DFT results

Formula, System, Functional, Remark, ⁷¹Ga C_Q [MHz]
amorphous InGaZnO4 cooled from the melt at 270 K/ps, "Ga atom (bonded to 4 O; 3.12 Å from the defect) at an O vacancy (charge +2; the missing O was bonded to 1 In, 1 Ga and 1 Zn; nearest metals In at 1.9 Å, Zn at 2.0 Å, Ga at 2.5 Å, Ga at 3.1 Å and Ga at 3.3 Å)", LAK on r2SCAN geometries, such values missed their lab check; a learned potential made the glass, 28.6